DFT results

r2SCAN predicts that Co3 Lu2 Ni1 Si4 (C222) has a V/N of 14.0 A^3/atom.